## Sn₃As₄ (#215)
HSE06 + SOC results
Seebeck coefficient at zero doping and T = 600 K: -346 uV/K
Seebeck coefficient at zero doping and T = 900 K: -220 uV/K

## LiYSe₂ (#166)
r²SCAN + SOC results
Seebeck coefficient at zero doping and T = 900 K: -377 uV/K

## SnSe2 (R-3m)
r²SCAN + SOC results
remark: The undoped crystal's own electrons and holes change the coefficient by 10 μV/K or more up to 10¹⁹ per cm³ at 600 K and up to 10²⁰ at 900 K, and the second set's often at heavier doping and lower temperature too. Those values, of which some even have their sign reversed, hang on the gap, and on giving electrons and holes the same relaxation time. r2SCAN usually makes a gap too narrow. HSE06 gives these bands a gap of 0.95 eV
Seebeck coefficient at zero doping and T = 300 K: -382 uV/K
Seebeck coefficient at zero doping and T = 600 K: -202 uV/K
Seebeck coefficient at zero doping and T = 900 K: -150 uV/K

## NbOI₃ (#5)
r²SCAN + SOC results
remark: The undoped crystal's own electrons and holes change the coefficient by 10 μV/K or more up to 10¹⁹ per cm³ at 900 K, and the second set's often at heavier doping and lower temperature too. Those values hang on the gap, and on giving electrons and holes the same relaxation time. r2SCAN usually makes a gap too narrow. HSE06 gives these bands a gap of 1.42 eV
Seebeck coefficient at zero doping and T = 600 K: 594 uV/K
Seebeck coefficient at zero doping and T = 900 K: 434 uV/K

## Mg₃Zr₂TiN₆ (#12)
r²SCAN + SOC results
remark: The undoped crystal's own electrons and holes change the coefficient by 10 μV/K or more up to 10¹⁸ per cm³ at 900 K, and the second set's often at heavier doping and lower temperature too. Those values hang on the gap, and on giving electrons and holes the same relaxation time. r2SCAN usually makes a gap too narrow. HSE06 gives these bands a gap of 1.72 eV
intrinsic S(600 K) along the σ_max axis: -405 uV/K
intrinsic S(900 K) along the σ_max axis: -278 uV/K
S (undoped, second-best conducting axis, 600 K): -291 uV/K
S (undoped, second-best conducting axis, 900 K): -208 uV/K
Seebeck coeff. (intrinsic, 3rd most conductive direction, 600 K): -176 uV/K
Seebeck coeff. (intrinsic, 3rd most conductive direction, 900 K): -131 uV/K

## 2H-BaNiO₃
r²SCAN+U + SOC results
Seebeck coefficient along a at zero doping and T = 900 K: 475 uV/K
c-axis Seebeck coefficient αc (undoped, T = 900 K): -604 uV/K

## HfAuGa (#187)
r²SCAN + SOC results
remark: The undoped crystal's own electrons and holes change the coefficient by 10 μV/K or more up to 10²¹ per cm³ at 300 K, up to 10²¹ at 600 K and up to 10²¹ at 900 K, and the second set's often at heavier doping and lower temperature too. Those values, of which some even have their sign reversed, hang on the overlap, and on giving electrons and holes the same relaxation time. HSE06 gives these bands no gap
Seebeck coefficient at zero doping and T = 300 K: -16 uV/K
Seebeck coefficient at zero doping and T = 600 K: -17 uV/K
Seebeck coefficient at zero doping and T = 900 K: -14 uV/K

## YbMgGa₄ (#187)
HSE06 + SOC results
Seebeck coefficient at zero doping and T = 300 K: -10 uV/K
Seebeck coefficient at zero doping and T = 600 K: -17 uV/K
Seebeck coefficient at zero doping and T = 900 K: -22 uV/K